First-principles data

According to DFT (r2SCAN), an In atom (bonded to 5 O; 2.61 Å from the defect) at interstitial H (charge -1; as a hydroxyl; nearest metals Ga at 2.4 Å, In at 2.5 Å, In at 2.6 Å, In at 2.8 Å and Ga at 3.0 Å) in a-InGaZnO4 (low density, 4.75 g/cc) (remark: such values missed their lab check, which had only other elements; a learned potential made the glass; it may ionize in a larger cell; metals trap two of the electrons, and in HSE06 such forms are almost never as stable as charge +1) has a C_Q(¹¹⁵In) of -175 MHz and a quadrupole asymmetry parameter η of 0.72.